First-principles data

We ran LAK on r2SCAN geometries on an O atom (neighbours Ga at 1.84 Å (which has 4 O), Zn at 1.93 Å (4 O), Zn at 2.04 Å (4 O); 2.97 Å from the defect) at an O vacancy holding one H (charge -1; as H on metal; the missing O was bonded to 1 Ga and 3 Zn; nearest metals Zn at 1.6 Å, Zn at 1.8 Å, Ga at 1.9 Å, Zn at 2.0 Å and In at 3.4 Å) in glassy InGaZnO4 (remark: such values missed their lab check; a learned potential made the glass; metals trap two of the electrons, and in HSE06 such forms are almost never as stable as charge +1; the sign means little, as η is near 1) and found that its quadrupole coupling C_Q of ¹⁷O is -3.60 MHz and its field-gradient asymmetry η is 0.94.
We ran DFT-r2SCAN on carbon substituting for oxygen near the interface of amorphous Al2O3 on amorphous InGaZnO4 (6.9 Å deep in a-InGaZnO4, measured from interface 1) (remark: one site in one model; shallow levels aren't counted; includes a wider rearrangement of the stack) and found that its stable charge across the gap of amorphous InGaZnO4 is 6 e.
We ran DFT-r2SCAN on an O atom (bonded to 3 In and 1 Zn; 3.95 Å from the defect) at an O vacancy (charge 0; the missing O was bonded to 3 In and 1 Zn; nearest metals In at 1.8 Å, Zn at 2.1 Å, In at 2.3 Å, In at 2.3 Å and Ga at 3.3 Å) in amorphous In-Ga-Zn oxide (In:Ga:Zn = 2:1:1) (remark: such values missed their lab check; a learned potential made the glass) and found that its quadrupole coupling C_Q of ¹⁷O is -3.00 MHz and its field-gradient asymmetry η is 0.76.
We ran r2SCAN on HSE06 geometries on a vanadium-on-Hf substitution in hafnon (hafnium silicate) (charge -2, spin 3/2, about C2v symmetry, nucleus: Si with 4 O at 1.61 to 1.63 Å, 2.73 Å from the atom with the most spin) (remark: the isotropic part lacks core polarization) and found that its isotropic ²⁹Si hyperfine coupling a is -1.43 MHz and its axial ²⁹Si hyperfine coupling b (A∥ = a + 2b) is -0.68 MHz.
We ran DFT-HSE06 on the La-on-Si substitutional center near the interface of SiO2 with the polar basal planes of 4H-SiC (in 4H-SiC at a depth of 0.9 Å from its C-face (000-1) interface with SiO2 (no. 2), 4 C in the site's first shell) (remark: one site in one model; includes a wider rearrangement of the stack; not converged with the cell's size; its depth differs with its charge) and found that its transition level above valence band of 4H-SiC (-1/-3) is 2.38 eV, its transition level below conduction band of 4H-SiC (-1/-3) is 0.75 eV, its transition level above valence band of amorphous SiO2 (-1/-3) is 4.74 eV and its transition level below conduction band of amorphous SiO2 (-1/-3) is 2.73 eV.
We ran RPBE-D3//r2SCAN+rVV10 on W(CO)6/GaN(10-10), clean surface (molecular adsorption, coverage 1.01 nm⁻²) (remark: not checked against measurements; at best metastable, as a reacted form is lower in r2SCAN+rVV10) and found that its adsorption energy (negative if bound) is -1.50 eV.
When the etch step (*N)2(*NH)Ge(NH2) + HCl(g) → (*N)2(*NH)GeCl + NH3(g) (HCl replacing NH2; Ge in place of the reacting Si atom) on (0001) surface of β-Si3N4 terminated by NH2 (6.0 nm⁻²) and NH (6.0 nm⁻²) (computational cell spanning 1.50 nm² in the surface plane) is calculated with transition-state theory on rev-vdW-DF2//r2SCAN+rVV10 (remark: r2SCAN+rVV10 missed its lab check on barriers; a higher saddle may lie on the way; a proton is already shared or passed in the adsorbed state; the saddle covers only a later part of the step), the log10 of the rate constant of crossing the barrier in s⁻¹ (from the adsorbed state, 25 °C) is -7.1, the log10 of the rate constant of crossing the barrier in s⁻¹ (from the adsorbed state, 250 °C) is 1.6 and the log10 of the rate constant of crossing the barrier in s⁻¹ (from the adsorbed state, 600 °C) is 6.2.
When a Zn atom (bonded to 4 O; 3.20 Å from the defect) at an O vacancy with one H 3.9 Å away (charge -1; as H on metal; the missing O was bonded to 1 In and 3 Zn; the metals nearest to the vacant site are In at 1.7 Å, Zn at 1.8 Å, In at 2.4 Å, In at 2.5 Å and Zn at 3.2 Å) in a-InZnO (In:Zn = 1:2) is calculated with DFT-r2SCAN (remark: not checked against measurements; a learned potential made the glass; it may ionize in a larger cell; metals trap two of the electrons, and in HSE06 such forms are almost never as stable as charge +1; includes a lasting rearrangement of the glass; without the cell's charged background, about 0.2 eV higher per unit of positive charge; with the core hole its sign may differ), the initial-state Zn 1s binding-energy shift (relative to its element's mean in the defect-free film) is 0.20 eV and the initial-state Zn 1s binding-energy shift (relative to the same atom without the defect) is 0.20 eV.
We ran DFT-r2SCAN on (111) cleavage through a layer of substitutional As on Si sites in Si (silicon) (space group Fd-3m, cubic) (Γ_As = 3.9 nm⁻² (1 per 2 primitive 2D cells), cell charge q = 0, cleaved between atomic planes spaced by 2.36 Å) (remark: on a k-mesh that may miss the band edges) and found that its calculated band gap (at a rigid opening of 0.25 Å) is 0.00 eV, its calculated band gap (at a rigid opening of 0.45 Å) is 0.00 eV, its calculated band gap (at a rigid opening of 0.65 Å) is 0.00 eV, its calculated band gap (at a rigid opening of 0.9 Å) is 0.00 eV, its calculated band gap (at a rigid opening of 1.4 Å) is 0.00 eV and its calculated band gap (at a rigid opening of 2.2 Å) is 0.16 eV.
When an O atom (neighbours Ga at 1.82 Å (which has 4 O), Ga at 1.86 Å (4 O), Ga at 2.13 Å (5 O); 3.87 Å from the defect) at an O vacancy holding one H (charge -1; as H on metal; the missing O was bonded to 3 Ga; nearest metals Ga at 1.7 Å, Ga at 1.9 Å, Ga at 2.1 Å, Ga at 3.1 Å and Ga at 3.3 Å) in glassy Ga2O3 is calculated with r2SCAN ΔSCF (remark: not checked against measurements; a learned potential made the glass; metals trap two of the electrons; includes a lasting rearrangement of the glass; without the cell's charged background, about 0.2 eV higher per unit of positive charge), the core-level O 1s binding-energy shift (relative to its element's mean in the defect-free film) is -0.02 eV.
We ran r2SCAN+rVV10 on a ferroelectric Pca2_1 Hf0.5Zr0.5O2(001) film sandwiched between N-terminated TiN(111) electrodes under short-circuit conditions (8 cation planes thick, ordered alloy, rock-salt TiN strained to fit the film, abrupt single-domain model, polarization counted from cubic fluorite, with 1 O added for each outermost cation at its top interface, polarized away from the top interface, planes counted from the interface that the polarization points away from) (remark: not checked against measurements; an electrode reconstructed) and found that its density of states at the Fermi level in cation plane 7 is 0.00021 per eV per cation and its density of states at the Fermi level in cation plane 8 is 0.0020 per eV per cation.
When H transfer to the surface (SiH3N(CH3)2* → SiH2N(CH3)2* + H*) on the Si-terminated Mo3Si(110) slab with a preadsorbed Br layer of 7.4 atoms nm⁻² (1.35 nm² of surface per periodic cell) is calculated with optB88-vdW//rev-vdW-DF2 (remark: the same calculation in rev-vdW-DF2 missed its lab check on clean surfaces' barriers; getting through the layer probably has a higher barrier), the activation barrier from the adsorbed reactant is 1.20 eV and the energy of the transition state relative to the gas-phase reactant is 0.64 eV.
When a missing Ca atom in cubic calcium fluoride (spin magnetic moments of 1 and 0 μB in charge states +1 and 0, respectively) is calculated with DFT-r2SCAN (remark: a lower electronic state was found; one vibration describes it poorly; from an extrapolated curve; such values missed their lab check), the Huang Rhys factor (charge +1, from the geometry of charge 0) is 32.
We ran DFT-r2SCAN on a Ga atom (bonded to 5 O; to 4 O without the defect; 3.08 Å from the defect) at an O vacancy (charge +2; the missing O was bonded to 2 Ga; nearest metals Ga at 1.9 Å, Ga at 2.7 Å, Ga at 2.8 Å, In at 2.8 Å and Ga at 3.1 Å) in a-InGaO (In:Ga = 1:2) (remark: not checked against measurements; a learned potential made the glass; without the cell's charged background, about 0.2 eV higher per unit of positive charge; with the core hole its sign may differ) and found that its initial-state Ga 1s binding-energy shift (relative to its element's mean in the defect-free film) is 0.01 eV and its initial-state Ga 1s binding-energy shift (relative to the same atom without the defect) is -0.18 eV.
When the reaction O-WCl4* + H2O → O-WCl3(OH)* + HCl (co-reactant's ligand exchange; following O-H* + WCl5 → O-WCl4* + HCl; the grafted W is bonded to one O of the surface) on hydroxylated α-Al2O3(0001) with 15.3 bridging OH/nm² (cell cross-section 1.37 nm² parallel to the surface) is calculated with r2SCAN+rVV10 (remark: not checked against measurements), the adsorption energy before reaction (negative if bound) is -0.72 eV, the reaction energy (from the separated reactants to the separated products) is 0.21 eV, the reaction energy (from the separated reactants to the separated products, at the best site found) is 0.03 eV, the reaction energy (from the separated reactants to the adsorbed products, before desorption) is -0.34 eV and the desorption energy of the gaseous product is 0.55 eV.
We ran rev-vdW-DF2 on SiH2I2 adsorbed on Si-terminated IrSi(011) (axes b < a < c) precovered with 2.5 CH2CHCH2 per nm² (1.57 nm² cell) (remark: this method missed its lab check on clean surfaces; it may split as it lands) and found that its adsorption energy (negative if bound) is -0.46 eV.
We ran DFT-r2SCAN on an O atom (neighbours Ga at 1.81 Å (which has 5 O), Ga at 1.83 Å (5 O), Zn at 1.99 Å (4 O); 3.27 Å from the defect) at an O vacancy holding one H (charge -1; as H on metal; the missing O was bonded to 2 Ga and 2 Zn; nearest metals Zn at 1.6 Å, Ga at 1.8 Å, Ga at 2.1 Å, Zn at 2.2 Å and Ga at 3.2 Å) in a-GaZnO (Ga:Zn = 5:1) (remark: such values missed their lab check; a learned potential made the glass; metals trap two of the electrons) and found that its quadrupole coupling C_Q of ¹⁷O is 4.67 MHz and its field-gradient asymmetry η is 0.52.
When polar orthorhombic (Pca21) ZrO2 with La on 6.25% of the cation sites and compensating vacancies on 1.56% of the O sites (clamped to the polar phase's (111) plane at -1% biaxial strain, in its own lowest orientation, one quasi-random Zr30La2O63 cell) is calculated with r2SCAN+rVV10, the mean Bader charge of La is 2.14 e, the mean Bader charge of Zr is 2.68 e and the mean Bader charge of O is -1.34 e.
We ran r2SCAN-D4//rev-vdW-DF2 on the sublimation 1/2 Ba2(C9H19N4)4(s) → BaC18H38N8(g) (C9H19N4 has SMILES CC(=CC(C)=NN(C)C)[N-]N(C)C) (molecular crystal, space group P-1, 1 formula unit per primitive cell) (remark: the same calculation in rev-vdW-DF2 missed its lab check on differences between like compounds) and found that its static sublimation energy (no vibrations) is 178.3 kJ/mol and its sublimation enthalpy at 298 K is 171.7 kJ/mol.
We ran ωB97M(2) with measured sublimation enthalpies and rev-vdW-DF2's formation energy of the solid on the reaction 5 Ni(dmap)2(g) + 13 Al(C2H5)3(g) → Ni5Al3(s) + 10 Al(C2H5)2(dmap)(g) + 19/2 C2H4(g) + 19/2 C2H6(g) (dmap: 1-dimethylamino-2-propoxide) (remark: the same calculation in ωB97M-V missed its lab check) and found that its reaction enthalpy at 298 K is -20.75 eV.
We ran PBEsol on r2SCAN geometries on Mn diffusing by the vacancy mechanism in ZrSi2 (zirconium disilicide) (space group Cmcm, orthorhombic) (on Zr's site, paired with a Zr vacancy, axes c < a < b) (remark: not checked against measurements) and found that its solute-vacancy binding energy (positive if they attract) is 0.16 eV.
We ran TASK on r2SCAN+rVV10 geometries on (0001)-oriented wurtzite Al0.67Sc0.33N between shorted (110)-oriented molybdenum electrodes (8 cation planes thick, ordered alloy with zigzag chains of the rarer cation, at -1% biaxial strain, bcc Mo strained to fit the film, abrupt single-domain model) (remark: the same calculation in r2SCAN+rVV10 missed its lab check; the electrode is strained by up to 5.3%; includes any change in the interface's bonding) and found that its change in the electron barrier on polarization switching (pointing away from the electrode minus toward it) is 0.13 eV.
We ran LDA + Kubo-Greenwood on PBEsol geometries on zinc atoms randomly occupying ruthenium lattice sites in Ru (ruthenium) (space group P63/mmc, hexagonal) (concentration of 3.1 per 100 host sites, no thermal vibrations, isotropic average) and found that its residual resistivity is 17.2 μΩ cm and its residual resistivity per defect concentration is 5.5 μΩ cm per % of sites.
When Cl diffusion along the coincidence interface of Cu(001) with TiN(001) (13:9 heterointerface supercell, azimuthal angle 33.7°, misfit strain of 1.5% and 1.5% accommodated in TiN) is calculated with DFT-r2SCAN (remark: this method missed its lab check; an idealized interface), the segregation energy from its most stable site in bulk Cu (negative if bound) is -1.94 eV.
When a vacancy of Zn next to a vacancy of Zn in zinc-blende ZnSe (space group F-43m) (charge -2, atom: Se with 1 Se at 2.44 Å and 2 Zn at 2.49 Å, 1.9 Å from the defect) is calculated with r2SCAN ΔSCF (remark: such values missed their lab check, which had only other elements; less sure, as charge may have moved towards the hole), the core-level Se 3d binding-energy shift (relative to the perfect crystal) is -0.18 eV and the final-state (screening) part of the Se 3d shift (relative to the perfect crystal) is -0.20 eV.
When the Ga–Na complex (Ga(Si)–Na(i)) in alpha-quartz silica (space group P3221, trigonal) (most stable geometry for each charge state) is calculated with DFT-HSE06 (remark: the supercell may bias an open shell's anisotropy; not checked against measurements), the slope of the formation energy with tensile biaxial strain in the (001) plane (charge +1, Fermi level at the valence band top) is -94 meV/%, the slope of the formation energy with tensile strain under uniaxial stress along [100] (charge +1, Fermi level at the valence band top, minimum over orientations) is -71 meV/% and the slope of the formation energy with tensile strain under uniaxial stress along [100] (charge +1, Fermi level at the valence band top, maximum over orientations) is 2 meV/%.
We ran DFT-HSE06 on a •N≡Ga3 dangling bond with an added H, near the interface of Si3N4 on polar-face GaN (distance from interface 2 1.1 Å, within GaN, (000-1) N-face in contact with Si3N4) (remark: one site in one model; shallow levels aren't counted; a lower structure may be missing) and found that its stable charge across the gap of GaN is 0.00 e.
We ran DFT-r2SCAN on an H atom (of a hydroxyl; nearest O at 0.994 and 1.70 Å; its O has In at 2.24 Å (which has 3 O), In at 2.29 Å (5 O), In at 2.33 Å (7 O)) at interstitial H (charge -1; as a hydroxyl; nearest metals In at 2.6 Å, In at 2.6 Å, In at 2.6 Å, Ga at 2.8 Å and In at 2.9 Å) in a-InGaO (In:Ga = 2:1) (remark: such values missed their lab check, which had only other elements; a learned potential made the glass; it may ionize in a larger cell; metals trap two of the electrons, and in HSE06 such forms are almost never as stable as charge +1) and found that its quadrupole coupling C_Q of ²H is 0.208 MHz and its field-gradient asymmetry η is 0.05.
When a surface Co atom (bonded to 9 Co, and to Cl of the adsorbate; 0.1 Å above the adsorbate-free surface's top heavy atom; one of 9 alike) beside reacted PCl3 (split into P (on Co) and 3 × Cl (on Co)) on clean Co(0001) (coverage 1.19 × 10¹⁴ cm⁻²) is calculated with r2SCAN ΔSCF on r2SCAN+rVV10 geometries (remark: its lab check passed, but had no case like this; its calibration, in a metal, may not carry over; other products may be lower; about the mean of a spin-split line), the core-level Co 2p3/2 binding energy (from the Fermi level, calibrated to one measured line) is 778.27 eV.
When H at the Σ3 (111)[1-10] symmetric tilt grain boundary (coherent twin) in fcc Ir (interstitial, 3.12 solute atoms per nm²) is calculated with PBEsol + spin-orbit coupling + Landauer transport (remark: the same calculation in r2SCAN missed its lab check on pure metals' clean boundaries; the solute hardly binds there; the solute's site lies off the boundary plane; may not be converged), the specific resistance added to the clean boundary's is 0.013 fΩ m², the specific resistance is 0.150 fΩ m², the mean electron reflection probability is 21.4 % and the Landauer conductance per area is 1.426 ×10¹⁵ S/m².
When a Zn atom (bonded to 4 O; 3.86 Å from the defect) at interstitial H (charge -1; as H on metal; nearest metals Ga at 1.7 Å, Zn at 2.2 Å, In at 2.2 Å, Zn at 2.8 Å and In at 3.1 Å) in amorphous In-Ga-Zn oxide (In:Ga:Zn = 1:1:2) is calculated with HSE06 on r2SCAN geometries (remark: such values missed their lab check; a learned potential made the glass; usually not the lowest form at this charge), the quadrupole coupling C_Q of ⁶⁷Zn is 26.2 MHz.
When GaMe3 adsorbed on bare NiO(100) (coverage 0.73 per nm², intact) is calculated with rev-vdW-DF2//r2SCAN+rVV10 (remark: not checked against measurements; no Hubbard U), the adsorption energy (negative if bound) is -1.22 eV.